Relaxed structures from a DFT study of the Ga vacancy at the As core of the perfect 60° dislocation in GaAs (F-43m)

They can include metastable forms and reference structures, such as a clean host or a free molecule. Learned potentials proposed many of the starting structures, and made any amorphous part.

The defect in the dipole's cell (As288Ga287, net moment 1 μB), relaxed in r2SCAN:
575
Lattice="18.9511 -19.7375 -0.8986 22.6495 19.7375 0.508 0 0 16.0337" pbc="T T T"
As 24.814 -0.435 -0.204
As 23.002 -3.711 0.035
Ga 18.317 -2.875 0.024
Ga 25.309 -2.87 0.034
As 16.072 -3.736 0.103
As 20.704 -16.882 0.191
Ga 23.114 -16.074 0.161
As 23.224 -13.593 0.228
As 25.617 -10.282 0.244
Ga 20.934 -9.464 0.227
As 20.867 -6.999 0.174
As 27.952 -6.905 0.225
Ga 16.248 -6.184 0.227
Ga 23.173 -6.176 0.158
As 30.33 -3.423 0.202
Ga 16.148 -16.036 0.257
As 16.29 -13.579 0.316
Ga 25.581 -12.781 0.255
Ga 18.597 -12.746 0.259
As 18.626 -10.287 0.265
Ga 27.953 -9.421 0.292
Ga 30.294 -5.976 0.286
Ga 11.505 -2.941 0.315
Ga 14.064 -9.474 0.376
As 13.992 -7.049 0.38
As 11.78 -10.281 0.496
Ga 9.389 -6.207 0.524
As 9.273 -3.769 0.481
Ga 32.875 -2.729 0.496
As 7.137 -7.061 0.694
As 40.446 -0.441 0.653
As 33.516 -0.314 0.732
Ga 35.93 0.451 0.685
Ga 5.118 -2.86 0.806
As 36.481 2.874 0.826
As 5.984 -0.582 0.939
Ga 34.449 7.048 0.949
Ga 1.232 0.418 1.034
Ga 32.15 3.963 0.998
As 32.139 6.351 1.047
Ga 9.5 0.531 1.064
As 9.039 2.903 1.129
As 29.914 3.099 1.137
Ga 29.817 10.27 1.145
Ga 27.569 7.063 1.232
As 27.523 9.482 1.241
Ga 11.487 3.63 1.325
As 11.377 6.124 1.288
As 13.677 9.496 1.293
Ga 22.968 10.268 1.345
Ga 25.312 13.557 1.314
Ga 25.449 3.736 1.42
As 18.417 6.164 1.427
As 25.318 6.179 1.354
Ga 13.705 6.993 1.354
Ga 20.72 6.983 1.413
As 20.666 9.442 1.379
Ga 16.018 10.302 1.359
As 23.01 12.721 1.368
As 16.064 12.783 1.359
Ga 18.422 13.569 1.396
As 25.474 15.999 1.387
As 16.276 2.864 1.507
As 23.213 2.857 1.521
Ga 18.575 3.7 1.522
As 18.613 16.03 1.454
Ga 20.986 16.865 1.458
As 14.427 -0.486 1.668
Ga 16.674 0.418 1.72
As 21.351 -0.441 1.785
As 28.269 -0.354 1.794
Ga 23.61 0.419 1.758
As 19.5 -3.717 2.047
Ga 21.779 -2.883 2.009
As 26.592 -3.652 2.083
Ga 14.872 -2.907 2.068
Ga 28.939 -2.766 2.136
Ga 30.275 0.898 2.076
As 17.235 -16.884 2.243
Ga 19.584 -16.037 2.199
Ga 22.069 -12.761 2.232
As 22.102 -10.288 2.232
Ga 24.43 -9.464 2.237
As 17.405 -7.006 2.23
As 24.383 -6.984 2.178
Ga 19.688 -6.175 2.17
Ga 26.706 -6.131 2.205
As 19.732 -13.575 2.253
Ga 15.193 -12.726 2.334
As 29.122 -10.293 2.319
Ga 17.484 -9.457 2.274
As 31.471 -6.87 2.321
As 12.652 -3.777 2.316
As 15.199 -10.289 2.363
Ga 12.816 -6.209 2.365
Ga 10.611 -9.451 2.486
As 10.544 -7.028 2.503
Ga 33.849 -6.11 2.46
As 34.01 -3.627 2.507
Ga 36.448 -2.854 2.565
Ga 6.06 -6.205 2.724
Ga 8.427 -3.042 2.663
As 36.987 -0.427 2.677
Ga 39.376 0.421 2.663
As 6.133 -3.775 2.796
Ga 32.584 0.729 2.779
Ga 4.822 0.328 2.896
Ga 35.48 3.792 2.85
As 35.55 6.216 2.927
As 2.364 -0.445 2.997
As 33.189 3.083 2.97
As 9.135 -0.693 3.112
As 5.289 2.797 3.063
Ga 7.719 3.592 3.146
Ga 31.006 7.111 3.073
As 30.963 9.513 3.126
Ga 28.77 3.895 3.159
As 7.795 6.097 3.167
As 28.727 6.302 3.217
Ga 10.157 6.922 3.272
As 24.113 9.449 3.341
Ga 12.491 10.34 3.279
Ga 26.395 10.296 3.262
As 26.417 12.73 3.305
As 12.702 2.749 3.378
As 26.603 2.911 3.43
As 14.898 6.147 3.385
As 21.888 6.158 3.422
Ga 17.222 6.981 3.418
Ga 24.167 7.002 3.362
As 17.184 9.457 3.372
Ga 19.511 10.27 3.383
As 19.567 12.734 3.395
Ga 21.896 13.562 3.383
As 22.095 16.018 3.444
Ga 24.436 16.879 3.406
Ga 15.018 3.661 3.475
Ga 22.046 3.703 3.51
Ga 13.159 0.276 3.584
As 19.773 2.861 3.551
Ga 27.037 0.496 3.745
As 17.878 -0.435 3.772
As 24.813 -0.432 3.805
Ga 20.146 0.413 3.751
As 23 -3.711 4.042
Ga 18.299 -2.876 4.02
Ga 25.306 -2.869 4.043
As 16.048 -3.734 4.094
As 20.696 -16.879 4.195
Ga 23.091 -16.074 4.175
As 23.22 -13.596 4.235
Ga 20.936 -9.469 4.235
As 20.865 -7.002 4.182
As 27.95 -6.913 4.234
Ga 16.238 -6.18 4.226
Ga 23.172 -6.177 4.165
As 30.327 -3.427 4.209
Ga 16.156 -16.035 4.262
As 16.293 -13.579 4.322
Ga 25.579 -12.79 4.271
Ga 18.601 -12.748 4.267
As 18.627 -10.288 4.273
As 25.615 -10.29 4.253
Ga 27.952 -9.431 4.304
Ga 30.291 -5.982 4.295
Ga 14.055 -9.455 4.366
As 13.972 -7.025 4.355
Ga 11.633 -3.037 4.417
As 11.766 -10.252 4.465
Ga 32.871 -2.731 4.503
As 11.156 -0.67 4.501
Ga 9.445 -6.335 4.581
As 40.47 -0.442 4.645
As 7.148 -7.057 4.7
As 9.427 -3.943 4.659
As 33.517 -0.316 4.738
Ga 35.932 0.451 4.691
Ga 5.177 -2.877 4.846
As 36.488 2.873 4.831
Ga 34.444 7.07 4.937
As 5.76 -0.46 5.023
Ga 1.268 0.419 5.003
Ga 32.152 3.964 5.003
Ga 8.172 0.383 5.105
As 29.916 3.1 5.142
As 32.141 6.353 5.051
As 8.87 2.772 5.187
Ga 27.568 7.064 5.239
As 27.522 9.483 5.25
Ga 29.811 10.274 5.151
Ga 11.389 3.484 5.335
As 11.332 6.027 5.299
As 13.66 9.461 5.303
Ga 25.325 13.578 5.327
Ga 25.449 3.737 5.428
As 18.414 6.159 5.435
As 25.319 6.181 5.361
Ga 13.666 6.942 5.363
Ga 20.718 6.985 5.421
As 20.67 9.445 5.386
Ga 16.004 10.282 5.367
Ga 22.974 10.277 5.352
As 23.021 12.732 5.376
As 16.059 12.769 5.367
Ga 18.419 13.563 5.401
As 25.502 16.028 5.398
As 16.265 2.848 5.518
As 23.213 2.857 5.529
Ga 18.566 3.694 5.53
As 18.62 16.027 5.458
Ga 20.999 16.864 5.455
As 14.428 -0.514 5.691
Ga 16.668 0.401 5.744
As 21.345 -0.441 5.796
As 28.271 -0.354 5.8
Ga 23.606 0.418 5.767
As 19.489 -3.716 6.048
Ga 21.771 -2.885 6.014
As 26.591 -3.653 6.089
Ga 14.91 -2.919 6.105
Ga 28.939 -2.766 6.143
Ga 30.277 0.899 6.081
Ga 19.587 -16.04 6.217
As 22.102 -10.294 6.242
Ga 24.428 -9.467 6.247
As 17.396 -7.003 6.234
As 24.381 -6.985 6.184
Ga 19.682 -6.175 6.174
Ga 26.705 -6.132 6.211
As 17.238 -16.884 6.252
As 19.733 -13.577 6.264
Ga 22.071 -12.77 6.251
Ga 15.191 -12.72 6.334
As 29.118 -10.312 6.327
Ga 17.479 -9.454 6.278
As 31.468 -6.878 6.328
As 15.191 -10.281 6.357
Ga 12.856 -6.274 6.406
As 12.733 -3.863 6.399
Ga 10.632 -9.518 6.508
As 10.594 -7.118 6.55
Ga 33.846 -6.115 6.465
As 34.008 -3.631 6.51
Ga 36.445 -2.854 6.564
Ga 6.064 -6.227 6.732
Ga 8.437 -3.08 6.742
As 36.994 -0.427 6.679
Ga 39.389 0.42 6.659
As 6.146 -3.796 6.834
Ga 32.586 0.73 6.782
Ga 35.481 3.8 6.847
As 35.546 6.226 6.918
As 2.299 -0.432 7.028
Ga 4.684 0.415 7.027
As 33.191 3.083 6.973
As 5.24 2.841 7.112
Ga 31.003 7.102 7.077
As 30.965 9.501 7.127
As 9.01 -0.716 7.182
Ga 7.678 3.608 7.193
Ga 28.769 3.889 7.164
As 7.777 6.103 7.199
As 28.725 6.295 7.223
Ga 10.149 6.895 7.284
As 24.11 9.447 7.348
Ga 12.485 10.328 7.285
Ga 26.392 10.291 7.271
As 26.415 12.726 7.315
As 12.674 2.717 7.389
As 26.603 2.907 7.436
As 14.883 6.131 7.392
As 21.886 6.156 7.428
Ga 17.211 6.971 7.424
Ga 24.165 6.999 7.369
As 17.178 9.448 7.38
Ga 19.507 10.265 7.389
As 19.563 12.73 7.401
Ga 21.893 13.561 7.388
As 22.092 16.018 7.45
Ga 24.434 16.875 7.417
Ga 14.996 3.645 7.477
Ga 22.043 3.701 7.517
Ga 13.115 0.254 7.594
As 19.77 2.858 7.557
As 17.873 -0.441 7.793
As 24.813 -0.435 7.811
Ga 20.142 0.411 7.766
Ga 27.037 0.493 7.751
As 22.997 -3.713 8.047
Ga 18.316 -2.879 8.041
Ga 25.304 -2.872 8.048
As 16.071 -3.738 8.131
As 20.689 -16.876 8.224
Ga 20.932 -9.468 8.243
As 20.861 -7.001 8.187
As 27.951 -6.91 8.238
Ga 16.25 -6.185 8.247
Ga 23.169 -6.179 8.171
As 30.329 -3.425 8.215
Ga 23.088 -16.067 8.253
Ga 16.151 -16.033 8.267
As 16.287 -13.575 8.326
As 23.219 -13.59 8.266
Ga 25.577 -12.779 8.304
Ga 18.597 -12.747 8.276
As 18.621 -10.286 8.279
As 25.613 -10.282 8.265
Ga 27.952 -9.428 8.308
Ga 30.292 -5.98 8.299
Ga 14.068 -9.486 8.387
As 13.999 -7.063 8.393
Ga 11.621 -3.038 8.423
As 11.785 -10.297 8.486
Ga 32.874 -2.729 8.508
As 11.082 -0.673 8.513
Ga 9.457 -6.404 8.592
As 7.149 -7.088 8.704
As 9.45 -4.023 8.681
As 40.445 -0.443 8.661
As 33.52 -0.313 8.743
Ga 35.934 0.456 8.692
As 36.481 2.882 8.834
Ga 5.151 -2.907 8.873
Ga 1.226 0.428 9.045
Ga 32.151 3.958 9.009
Ga 34.453 7.036 8.95
As 5.686 -0.484 9.059
As 29.916 3.093 9.148
As 32.141 6.345 9.056
Ga 8.072 0.343 9.195
As 8.841 2.733 9.219
Ga 27.566 7.052 9.245
Ga 29.811 10.247 9.154
As 11.322 6.007 9.313
As 13.655 9.453 9.309
As 27.518 9.469 9.255
Ga 25.314 13.563 9.336
Ga 11.366 3.448 9.354
Ga 25.448 3.731 9.434
As 18.409 6.153 9.44
As 25.315 6.173 9.368
Ga 13.655 6.931 9.373
Ga 20.714 6.978 9.427
As 20.664 9.439 9.392
Ga 15.999 10.277 9.374
Ga 22.967 10.269 9.36
As 23.011 12.724 9.383
As 16.053 12.765 9.372
Ga 18.411 13.559 9.405
As 25.481 16.014 9.411
As 16.256 2.844 9.522
As 23.213 2.853 9.535
Ga 18.56 3.687 9.534
As 18.604 16.024 9.46
Ga 20.976 16.863 9.454
As 14.378 -0.512 9.728
As 21.352 -0.444 9.803
As 28.27 -0.357 9.808
Ga 16.639 0.395 9.755
Ga 23.611 0.416 9.774
Ga 21.78 -2.887 10.026
As 19.501 -3.719 10.065
As 26.592 -3.653 10.095
Ga 14.906 -2.913 10.127
Ga 28.94 -2.768 10.149
Ga 30.278 0.892 10.085
Ga 19.571 -16.035 10.234
As 24.381 -6.981 10.192
Ga 19.688 -6.177 10.187
Ga 26.705 -6.132 10.217
As 17.226 -16.881 10.262
As 19.727 -13.572 10.275
Ga 22.065 -12.758 10.269
As 22.099 -10.285 10.253
As 29.123 -10.292 10.329
Ga 17.482 -9.458 10.292
Ga 24.426 -9.461 10.257
As 17.404 -7.007 10.252
As 31.471 -6.868 10.333
Ga 15.192 -12.731 10.351
As 15.197 -10.295 10.381
Ga 12.852 -6.283 10.415
As 12.729 -3.867 10.403
Ga 10.64 -9.557 10.518
Ga 33.849 -6.109 10.472
As 34.01 -3.626 10.519
As 10.604 -7.165 10.561
Ga 36.446 -2.851 10.574
Ga 6.051 -6.265 10.727
Ga 8.447 -3.192 10.735
As 36.983 -0.423 10.688
Ga 39.372 0.423 10.676
As 6.126 -3.847 10.844
Ga 32.587 0.729 10.791
Ga 35.48 3.794 10.864
As 35.547 6.218 10.943
As 33.188 3.083 10.984
As 2.274 -0.44 11.053
Ga 4.663 0.414 11.055
Ga 31.002 7.088 11.085
As 30.964 9.484 11.134
As 5.298 2.821 11.154
Ga 28.769 3.882 11.172
As 7.792 6.102 11.211
As 28.723 6.286 11.23
As 8.856 -0.826 11.322
Ga 7.803 3.595 11.304
Ga 10.154 6.921 11.29
Ga 12.49 10.343 11.289
Ga 26.384 10.27 11.275
As 26.4 12.699 11.32
As 12.67 2.763 11.434
As 26.601 2.903 11.444
As 14.889 6.139 11.401
As 21.882 6.149 11.435
Ga 17.214 6.972 11.429
Ga 24.16 6.989 11.375
As 17.177 9.45 11.387
As 24.101 9.433 11.355
Ga 19.503 10.262 11.395
As 19.552 12.727 11.406
Ga 21.878 13.553 11.392
As 22.055 16.013 11.448
Ga 24.383 16.87 11.412
Ga 15 3.652 11.483
Ga 22.043 3.696 11.523
As 19.769 2.856 11.561
Ga 13.133 0.324 11.671
As 17.879 -0.441 11.79
As 24.815 -0.437 11.82
Ga 20.146 0.41 11.767
Ga 27.038 0.491 11.76
As 16.072 -3.735 12.143
As 23.003 -3.712 12.059
Ga 18.317 -2.878 12.05
Ga 25.309 -2.872 12.058
As 20.683 -16.876 12.23
Ga 23.086 -16.078 12.248
As 20.866 -6.999 12.2
As 27.951 -6.906 12.246
Ga 23.173 -6.177 12.182
As 30.33 -3.423 12.224
Ga 16.147 -16.037 12.283
As 16.287 -13.58 12.342
As 23.223 -13.594 12.269
Ga 25.584 -12.776 12.301
Ga 18.595 -12.747 12.288
As 18.624 -10.287 12.292
As 25.614 -10.278 12.273
Ga 20.932 -9.464 12.254
Ga 27.953 -9.422 12.313
Ga 16.248 -6.184 12.259
Ga 30.294 -5.977 12.308
Ga 14.063 -9.482 12.401
As 13.995 -7.057 12.408
Ga 11.599 -3.109 12.436
As 11.777 -10.285 12.521
Ga 32.875 -2.729 12.519
As 11.041 -0.731 12.488
Ga 9.451 -6.475 12.595
As 7.133 -7.116 12.707
As 9.443 -4.11 12.68
As 40.435 -0.44 12.674
Ga 35.931 0.452 12.707
As 33.517 -0.313 12.755
Ga 4.971 -3.088 12.858
As 36.48 2.875 12.85
Ga 32.151 3.96 13.022
Ga 34.449 7.045 12.973
As 5.475 -0.716 13.058
Ga 1.212 0.43 13.065
As 32.139 6.348 13.071
As 9.044 2.599 13.194
As 29.914 3.097 13.16
Ga 29.802 10.226 13.159
As 11.379 6.108 13.314
Ga 27.561 7.041 13.253
As 13.678 9.497 13.316
As 27.508 9.455 13.264
Ga 25.263 13.496 13.338
Ga 11.317 3.596 13.353
Ga 25.446 3.727 13.443
As 18.409 6.154 13.448
As 25.31 6.167 13.377
Ga 13.692 6.992 13.38
Ga 20.711 6.971 13.435
As 20.651 9.426 13.401
Ga 22.95 10.242 13.367
Ga 16.016 10.302 13.383
As 22.969 12.688 13.389
As 16.064 12.784 13.382
Ga 18.42 13.569 13.417
As 25.336 15.927 13.407
As 16.269 2.854 13.528
As 23.21 2.851 13.544
Ga 18.568 3.691 13.54
As 18.61 16.031 13.473
Ga 20.982 16.866 13.475
As 7.852 -0.586 13.584
As 14.405 -0.482 13.748
Ga 16.665 0.406 13.749
As 21.352 -0.444 13.809
As 28.271 -0.355 13.818
Ga 23.611 0.414 13.781
Ga 21.781 -2.886 14.035
As 19.502 -3.717 14.074
As 26.594 -3.652 14.107
Ga 14.9 -2.899 14.127
Ga 30.276 0.896 14.099
Ga 19.574 -16.037 14.242
As 24.383 -6.98 14.203
Ga 19.689 -6.175 14.196
Ga 26.708 -6.131 14.228
Ga 28.941 -2.766 14.16
As 17.228 -16.884 14.274
As 19.73 -13.574 14.283
Ga 22.066 -12.756 14.264
As 22.101 -10.283 14.26
As 29.125 -10.278 14.342
Ga 17.482 -9.458 14.301
Ga 24.428 -9.458 14.264
As 17.406 -7.008 14.26
As 31.473 -6.862 14.345
Ga 15.191 -12.728 14.362
As 15.197 -10.291 14.392
Ga 12.842 -6.275 14.427
As 12.727 -3.857 14.424
Ga 8.195 -2.965 14.431
Ga 33.852 -6.105 14.483
As 34.011 -3.623 14.531
Ga 10.627 -9.52 14.555
As 10.583 -7.118 14.608
Ga 36.449 -2.852 14.588
As 36.984 -0.425 14.702
Ga 39.373 0.421 14.693
As 6.028 -3.921 14.824
Ga 32.585 0.729 14.803
Ga 35.478 3.793 14.876
As 33.187 3.083 14.996
Ga 7.81 3.584 15.043
As 35.547 6.217 14.956
As 2.279 -0.446 15.052
Ga 4.7 0.33 15.147
As 5.316 2.779 15.106
Ga 31.001 7.1 15.1
Ga 28.768 3.888 15.184
As 7.802 6.095 15.206
As 28.723 6.294 15.243
As 30.96 9.5 15.151
Ga 28.671 13.423 15.241
Ga 10.16 6.941 15.28
Ga 26.371 10.252 15.286
Ga 12.495 10.351 15.299
As 26.373 12.673 15.323
As 12.724 2.824 15.395
As 21.879 6.147 15.446
As 14.912 6.171 15.406
Ga 17.231 6.992 15.441
Ga 24.157 6.982 15.387
As 24.091 9.423 15.365
As 17.187 9.465 15.396
Ga 19.511 10.27 15.408
As 19.559 12.734 15.42
Ga 21.884 13.556 15.411
As 26.601 2.907 15.455
Ga 15.037 3.689 15.494
Ga 22.042 3.695 15.534
As 22.063 16.013 15.473
Ga 24.392 16.869 15.454
As 10.969 -0.656 15.557
As 19.768 2.857 15.573
Ga 13.164 0.386 15.682
As 17.885 -0.437 15.795
Ga 20.15 0.412 15.774
Ga 27.037 0.494 15.77
